Task: estimate the TPSS result for MgBe$_2$N$_2$ [P$\bar{3}$m1] (+1% axial strain along [0001] at fixed cross-section).
Answer: energy relative to the unstrained cell 0.897 meV/atom and uniaxial stress, positive in tension 3.897 GPa

Task: estimate the DFT-LDA result for MgAgP [F$\bar{4}$3m].
Answer: volume 17.8 Å³/atom

Task: estimate the GGA-PBEsol result for GaBAs$_2$ [P$\bar{4}$m2].
Answer: elastic Debye temperature 445.8 K

Task: estimate the EAM (force field) result for Mg$_3$Al$_5$ [Amm2] (remark: doubtful: it relaxed to a cell whose proportions differ from the given one's by over 8%).
Answer: volume 19.0 Å³/atom